Calculated properties

| Compound | Symmetry | Theory | Colour CIELAB (L*) | Colour CIELAB (a*) | Colour CIELAB (b*) | Colour CIELAB (C*) |
|---|---|---|---|---|---|---|
| La2Ni4AsP3 | P-4m2 | r2SCAN | 73 | 0.00 | 0.00 | 1 |
| Ru4Al13 | C2/m | r2SCAN | 70 | -1 | -1 | 1 |
| LaPtAuIn2 | P4/nmm | r2SCAN | 79 | 0.00 | 13 | 13 |
| ZrRuAs | P-62m | r2SCAN | 77 | 1 | 0.00 | 1 |
| ZnGa7 | Fm-3m | r2SCAN | 98 | 0.00 | 0.00 | 0.00 |
| La7Ru2Ga2 | Imm2 | r2SCAN | 81 | 0.00 | 1 | 1 |
| Ti8FeCo2 | C2/m | r2SCAN | 80 | -1 | 0.00 | 1 |
| Ca2ScRh5Si2 | P4/mbm | r2SCAN | 74 | -1 | 9 | 9 |
| PdSnP | P2_1/c | r2SCAN | 79 | -1 | 1 | 1 |
| CeCo2As2 | I4/mmm | r2SCAN | 76 | -2 | 7 | 8 |
| Sc6Cu5Ag | Cmmm | r2SCAN | 68 | 8 | 10 | 13 |
| La2RuB10 | Pbam | r2SCAN | 68 | 1 | 1 | 1 |
| La2Pd4Sn3 | Cmce | r2SCAN | 76 | 1 | 6 | 6 |
| Zr10Ga3Bi3 | P-62m | r2SCAN | 78 | -4 | 7 | 8 |
| Hf2CoCu | Fm-3m | r2SCAN | 74 | 4 | 5 | 7 |
| Mg2GaAs | R-3m | r2SCAN | 66 | 1 | -8 | 8 |
| Y3Zn2 | P4/mbm | r2SCAN | 78 | 0.00 | 13 | 13 |
| NbBi | Pmma | r2SCAN+rVV10 | 79 | -2 | 3 | 4 |
| Hf3Cu2Ga4 | C2/m | r2SCAN | 74 | 0.00 | 4 | 4 |
| Y3Ir2Al9 | Immm | r2SCAN | 79 | 1 | 4 | 4 |
| Ti2VAuC | P4/mmm | r2SCAN | 78 | -3 | 2 | 4 |
| Au5Ge2Sb2 | C2/m | r2SCAN | 82 | -1 | 2 | 2 |
| Zr3NiN | Cmcm | r2SCAN | 77 | 5 | 9 | 10 |
| LiGd2Ru | Fm-3m | r2SCAN | 75 | -2 | 5 | 5 |
| YRh3Si2 | P6/mmm | r2SCAN | 84 | -7 | 21 | 22 |
| Sc5Au4Ga | P4/mmm | r2SCAN | 71 | 5 | 6 | 8 |
| CoRh2 | P-3m1 | r2SCAN | 90 | 0.00 | 3 | 3 |
| SrY2Sn9 | P4/mmm | r2SCAN | 90 | 0.00 | 3 | 3 |
| Ba2Zn6Ge3 | P-62m | r2SCAN | 79 | -1 | -2 | 3 |
| Cu5AuZn4 | P4/mmm | r2SCAN | 91 | 1 | 28 | 28 |
| HfPdAl | P-62c | r2SCAN | 80 | -2 | 3 | 3 |
| Y2MgAu4Zn3 | P-4m2 | r2SCAN | 84 | 3 | 18 | 18 |